formula & case & functional & remark & Se···Se separation between the attacked centre and the departing atom [Å] & distance between the attacked Se and the attacking H of the molecule [Å] & distance d(H–H) between the molecule's attacking atom and the atom being transferred [Å] & interatomic distance between the departing Se and the migrating H [Å] \\
\hline
amorphous As2Se3 & reaction Se-Se + H2 → Se-H + H-Se of one molecule with one Se-Se bond, at one 2.37 Å bond picked as typical, with the attacked Se bonded to 1 Se and 1 As, and the leaving Se to 1 Se and 1 As at an angle of 101° to the bond, in the product & r2SCAN+rVV10 & a learned potential made the glass & 3.65 & 1.48 & 3.09 & 1.49 \\